r2SCAN gives Cs2Tl2Br3Cl3 [Fmm2] a lattice constant a of 11.18 Å, a lattice constant b of 11.67 Å, a lattice constant c of 11.45 Å, a density of 4.537 g/cm³, a mean distance to the nearest neighbour of 2.959 Å and a shortest distance from Cl to its first shell of neighbours of 2.619 Å.